Computed values

BLYP gives Co5Pd [R32] (-3% strain along [1-100], no Poisson relaxation) a net spin moment of 1.4 μ_B/atom. PBEsol gives AgORb [I4/mmm] a calculated bandgap energy of 1.5 eV. LDA gives ordered AlP0.5As0.5 [P3m1] (under uniaxial strain of +1% in the [11-20] direction) a strain energy per atom of 0.773 meV atom⁻¹ and a stress along the uniaxial loading direction (positive for tension) of 1.163 GPa. r2SCAN gives BiK2O6Ta [P4/mmm] (remark: doubtful) a density of states N(E) averaged over approximately E_F ± 0.2 eV of 0.085 states/eV per atom. PBE gives GeHfSiTa [Pmmm] a volume per atom of 17 Å3/atom. rigid-ion Morse (force field) gives Ba2Ge3O12Zr2 [R-3] a Hill-averaged shear modulus G_H of 55.07 GPa, an isotropic Young's modulus in the Voigt–Reuss–Hill (VRH) scheme of 147.5 GPa, a C11 of 260.3 GPa, a C12 of 147.1 GPa, a C13 of 95.26 GPa and a C33 of 203.4 GPa. SevenNet-l3i5 (machine-learned potential) gives an ultrathin sheet of AlSe2TaTe2 (ε = +3% along the shortest lattice translation, zero transverse strain) (remark: doubtful: it relaxed to a cell whose proportions differ from the given one's by over 8%) a strain energy per atom of 3.962 meV atom⁻¹ and a uniaxial stress (tension positive) of 1.004 N/m. r2SCAN gives Mg3S2Se [P3m1] a min. optical phonon freq. at Γ (imag. as negative) of 59.75 cm⁻¹. PBE0@PBE predicts that SnSiSSe3 [P3m1] has a calculated smallest direct gap of 2.406 eV. PBE+D3(BJ) gives rock-salt LaAs [Fm-3m] a Hill-averaged shear modulus G_H of 42.37 GPa, an isotropic Young's modulus in the Voigt–Reuss–Hill (VRH) scheme of 105.8 GPa, a C11 of 170.5 GPa, a C12 of 20.17 GPa and a C44 of 28.30 GPa. LDA gives CaClF [P4/nmm] a min. optical phonon freq. at Γ (imag. as negative) of 155.6 cm⁻¹, an average ε_∞ of 3.255, a directionally averaged long-wavelength refractive index of 1.804 and a refractive index difference n_e − n_o of -0.034. Measurements on CaClF (P4/nmm) find a refractive index of 1.635 (rorisite, at 589 nm, along c). GW (G0W0 from PBEsol) predicts that ordered Al0.75Ga0.25P [P-43m] (-1.6% (111) biaxial strain) has a calculated smallest direct gap of 2.058 eV. SCAN gives an ultrathin sheet of S3Se3Sn2Ti (uniaxial strain ε_xx = +0.5%, x ∥ shortest lattice vector) a calculated bandgap energy of 0.3 eV. PBE gives O6Sr2TaTi [P4/mmm] a volume per atom of 13 Å3/atom. PBE predicts that Ti4Ni4GeSi3 [Pm] has a density of states N(E) averaged over approximately E_F ± 0.4 eV of 0.532 states/eV per atom. SevenNet-l3i5 (machine-learned potential) predicts that Sr2ZrHfO6 [P4mm] has a Hill-averaged shear modulus G_H of 65.93 GPa, an isotropic Young's modulus in the Voigt–Reuss–Hill (VRH) scheme of 171.7 GPa, a relative energy E_rel (reference: Amm2 structure) of -0.34 meV atom⁻¹, a Voigt-Reuss-Hill Poisson ratio ν_VRH of 0.302, a polycrystalline longitudinal elastic wave velocity v_l of 6.139 km/s and a shear sound speed (polycrystalline) of 3.269 km/s. MACE-MPA-0 (machine-learned potential) gives MnFeGa2F10 [C2/m] a bulk elastic modulus of 85 GPa. PBEsol predicts that γ-O3W (+2% (001) biaxial strain) has a strain energy per atom of 2.746 meV atom⁻¹ and an average in-plane stress (tensile positive) of 1.048 GPa. PET-OMat-S (machine-learned potential) gives As2BIn [P-4m2] a volume per atom of 21 Å3/atom. r2SCAN+D3(BJ)-ATM predicts that La2O7Si2 [P2_1/m] has a reciprocal of the direction-averaged inverse hole effective mass of 1.827 mₑ. PW91 predicts that Cl4Cs2InLi [P4mm] (using the Cs2LiAgCl4 cell parameters) has a reciprocal of the direction-averaged inverse hole effective mass of 1.229 mₑ. PBE gives Br6Rb2SnSr [P2_1/c] a conduction-band effective mass of 0.33 mₑ. SevenNet-0 (machine-learned potential) predicts that SSn3Te2 [P-3m1] (under uniaxial strain of +1% in the [0001] direction) (remark: without LO-TO splitting) has a highest optical phonon frequency at Γ of 185 cm⁻¹. PBEsol gives CdMnSeTe [Cm] (-0.5% biaxial strain in the (001) plane) a volume per atom of 29 Å3/atom.